Calculated properties

Ba₂Sr₂SbBr₅ (Immm, No. 71) | HSE06 (remark: doubtful: it includes the strain energy of another functional's geometry) | energy of mixing from Sr4SbBr5 and Ba4SbBr5 in the C2/m structure: -14.23 meV/atom